First-principles data

At the PBEsol level, Pt4S3Se3Te2 [Pm] (+1.6% uniaxial strain along [010]) shows a maximum first-shell Pt–neighbour separation r_max of 2.670 Å and a mean transverse normal strain of -0.797 %.
At the PBEsol level, monoclinic PtPdNi2Ge4 [Pm] (-2.25% uniaxial strain along [010]) shows a maximum first-shell Pt–neighbour separation r_max of 2.930 Å and a mean transverse normal strain of 0.892 %.
At the PBEsol level, monoclinic PtNiGeSi [Pm] (-2% biaxial strain in the (100) plane) shows a maximum first-shell Pt–neighbour separation r_max of 3.013 Å and an εzz (z normal to the (100) plane) of 2.171 %.
According to PBEsol, CoPt2Ni3 [Cm] (+2.4% biaxial strain in the (100) plane) has a maximum first-shell Pt–neighbour separation r_max of 2.708 Å and an εzz (z normal to the (100) plane) of -3.025 %.
According to PBEsol, monoclinic PtPd2NiSi4 [Pm] (+2% uniaxial strain along [010]) has a maximum first-shell Pt–neighbour separation r_max of 2.832 Å and a mean transverse normal strain of -0.791 %.
At the PBE level, PtNi5 [Pmmm] (-1% uniaxial strain along [001]) shows a maximum first-shell Pt–neighbour separation r_max of 2.603 Å and a mean transverse normal strain of 0.337 %.
According to PBEsol, orthorhombic Fe3Co4Pt [Cmmm] (+2.4% uniaxial strain along [001]) has a maximum first-shell Pt–neighbour separation r_max of 2.736 Å and a mean transverse normal strain of -0.878 %.
According to PBE, PtNi3Ti2Si2 [Pm] (+1.2% uniaxial strain along [001]) has a maximum first-shell Pt–neighbour separation r_max of 2.934 Å and a mean transverse normal strain of -0.441 %.
At the PBEsol level, monoclinic PdPtSi2 [P21/m] (-0.5% uniaxial strain along [010]) shows a maximum first-shell Pt–neighbour separation r_max of 2.916 Å and a mean transverse normal strain of 0.193 %.
At the PBEsol level, monoclinic PtNiSi2 [P21] (+3% biaxial strain in the (001) plane) shows a maximum first-shell Pt–neighbour separation r_max of 2.882 Å and an εzz (z normal to the (001) plane) of -4.342 %.
At the r2SCAN level, monoclinic Ir2PtPdSi4 [Pm] (+1.6% biaxial strain in the (001) plane) shows a maximum first-shell Pt–neighbour separation r_max of 2.984 Å and an εzz (z normal to the (001) plane) of -1.323 %.
According to PBEsol, monoclinic NbW6MoPt4 [Pm] (+1% biaxial strain in the (010) plane) has a maximum first-shell Pt–neighbour separation r_max of 3.068 Å and an εzz (z normal to the (010) plane) of -0.777 %.
According to PBEsol, orthorhombic PtNiAl2 [Pmn21] (-1% biaxial strain in the (100) plane) has a maximum first-shell Pt–neighbour separation r_max of 2.725 Å and an εzz (z normal to the (100) plane) of 0.844 %.
At the PBEsol level, orthorhombic Mn2FePtZn4 [Pmmm] (+1% uniaxial strain along [100]) shows a maximum first-shell Pt–neighbour separation r_max of 2.731 Å and a mean transverse normal strain of -0.364 %.
At the r2SCAN level, Ru11Pt [Pmm2] (+0.75% uniaxial strain along [100]) shows a maximum first-shell Pt–neighbour separation r_max of 2.729 Å and a mean transverse normal strain of -0.188 %.
At the PBEsol level, orthorhombic Pd3Ru2PtSi3 [Amm2] (-1% biaxial strain in the (001) plane) shows a maximum first-shell Pt–neighbour separation r_max of 2.915 Å and an εzz (z normal to the (001) plane) of 1.469 %.
At the PBE+D3(BJ) level, HfPtSe4 [P2/m] (-1.2% biaxial strain in the (100) plane) shows a maximum first-shell Pt–neighbour separation r_max of 2.583 Å and an εzz (z normal to the (100) plane) of 1.052 %.
At the PBE level, monoclinic Pt4GeSi3 [Pm] (-0.5% biaxial strain in the (001) plane) shows a maximum first-shell Pt–neighbour separation r_max of 3.037 Å and an εzz (z normal to the (001) plane) of 0.499 %.
At the PBE+D3(BJ) level, monoclinic HfPtS4 [P2/m] (+0.8% uniaxial strain along [001]) shows a maximum first-shell Pt–neighbour separation r_max of 2.444 Å and a mean transverse normal strain of -0.187 %.
At the LDA level, monoclinic Nb2Mo4IrPt [Pm] (-0.8% uniaxial strain along [010]) shows a maximum first-shell Pt–neighbour separation r_max of 2.811 Å and a mean transverse normal strain of 0.207 %.
According to PBEsol, orthorhombic Mo2Pt3Pd [Pmm2] (+1% biaxial strain in the (001) plane) has a maximum first-shell Pt–neighbour separation r_max of 2.811 Å and an εzz (z normal to the (001) plane) of -0.633 %.
According to PBEsol, monoclinic CoPtNi6Si8 [Pm] (at 2.5 GPa) has a maximum first-shell Pt–neighbour separation r_max of 2.762 Å and a relative change in volume ΔV/V0 of -1.280 %.
At the PBEsol level, monoclinic Pt5Pd3Si8 [Pm] (+1% uniaxial strain along [001]) shows a maximum first-shell Pt–neighbour separation r_max of 2.927 Å and a mean transverse normal strain of -0.351 %.
According to PBE, orthorhombic MgHfFe2Pt2 [Imm2] (+1% biaxial strain in the (001) plane) has a maximum first-shell Pt–neighbour separation r_max of 3.085 Å and an εzz (z normal to the (001) plane) of -0.994 %.
At the PBEsol level, orthorhombic FeRhPtAl [Pmmm] shows a maximum first-shell Pt–neighbour separation r_max of 2.825 Å.
According to PBEsol, monoclinic IrCo2Pt [C2/m] (+2% biaxial strain in the (001) plane) has a maximum first-shell Pt–neighbour separation r_max of 2.699 Å and an εzz (z normal to the (001) plane) of -1.500 %.
According to PBE, monoclinic PtNi3Ge2Si2 [Pm] (+0.75% biaxial strain in the (001) plane) has a maximum first-shell Pt–neighbour separation r_max of 2.944 Å and an εzz (z normal to the (001) plane) of -0.730 %.
At the PBEsol level, Fe2PtNi [Pmmm] (-0.8% biaxial strain in the (010) plane) shows a maximum first-shell Pt–neighbour separation r_max of 2.615 Å and an εzz (z normal to the (010) plane) of 0.847 %.
At the PBE+D3(BJ) level, NbPt3S6Se2 [P2/m] (at 8 GPa) shows a maximum first-shell Pt–neighbour separation r_max of 2.571 Å and a relative change in volume ΔV/V0 of -11.17 %.
At the r2SCAN level, orthorhombic TaPt3 [Pmmn] (-3% biaxial strain in the (001) plane) shows a maximum first-shell Pt–neighbour separation r_max of 2.906 Å and an εzz (z normal to the (001) plane) of 3.093 %.
According to PBEsol, orthorhombic Pt3Ge2 [Cmcm] (-1.2% uniaxial strain along [010]) has a maximum first-shell Pt–neighbour separation r_max of 2.927 Å and a mean transverse normal strain of 0.497 %.
At the PBE level, orthorhombic MnFePtCo5 [Pmmm] (+1% uniaxial strain along [010]) shows a maximum first-shell Pt–neighbour separation r_max of 2.616 Å and a mean transverse normal strain of -0.324 %.